the transition state of the gas-phase protolysis TiCp(OH)2Cl + H2O → TiCp(OH)3 + HCl, singlet path
functional: ωB97X-D3(BJ)
r_H–Cl (forming bond): 1.79 angstrom
H–Cl Mayer bond order (forming bond): 0.32